When CaAsO<sub>2</sub>Cl (P2<sub>1</sub>/m) is calculated with DFT-PBEsol, the lowest optical phonon at the zone centre (negative if imaginary) is -173.7 cm⁻¹, the mean electronic relative permittivity is 3.839 and the long-wavelength refractive index (mean over directions) is 1.959.

We ran DFT-PBEsol on RuAl<sub>5</sub> (Pmmm) and found that its lowest optical phonon at the zone centre (negative if imaginary) is 132.7 cm⁻¹.

We ran DFT-PBEsol on LaZrZnCd (I4/mmm) and found that its lowest optical phonon at the zone centre (negative if imaginary) is 46.35 cm⁻¹.

When Cu2ZnSnS4 (I-4) (+2.4% biaxial strain in the (001) plane) is calculated with DFT-PBEsol, the lowest optical phonon at the zone centre (negative if imaginary) is 75.68 cm⁻¹.

When SnZn<sub>3</sub>Se<sub>2</sub>STe (Cm) is calculated with DFT-r2SCAN, the lowest optical phonon at the zone centre (negative if imaginary) is 62.29 cm⁻¹.

We ran DFT-PBEsol on Ti<sub>3</sub>ZnCo<sub>2</sub> (P4/mmm) and found that its lowest optical phonon at the zone centre (negative if imaginary) is 89.16 cm⁻¹.

When CsLi<sub>2</sub>BiBr<sub>6</sub> (R-3) (-1% isotropic strain within the (10-10) plane) is calculated with DFT-r2SCAN, the lowest optical phonon at the zone centre (negative if imaginary) is 30.85 cm⁻¹, the mean electronic relative permittivity is 3.060 and the long-wavelength refractive index (mean over directions) is 1.749.

We ran rVV10 on hexagonal HgO and found that its lowest optical phonon at the zone centre (negative if imaginary) is 37.30 cm⁻¹.

We ran DFT (LDA) on AgPS (Pnma) and found that its lowest optical phonon at the zone centre (negative if imaginary) is 16.46 cm⁻¹.

We ran PET-OMAD-S (machine-learned potential) on MgYCu<sub>3</sub>Ag (R3m) and found that its lowest optical phonon at the zone centre (negative if imaginary) is 93.14 cm⁻¹.

When CaCuSb (P6<sub>3</sub>/mmc) is calculated with DFT-r2SCAN, the lowest optical phonon at the zone centre (negative if imaginary) is 56.86 cm⁻¹.

We ran DFT-HSE06 on Mg<sub>2</sub>Y<sub>2</sub>LuIn (P-3m1) and found that its lowest optical phonon at the zone centre (negative if imaginary) is 78.61 cm⁻¹.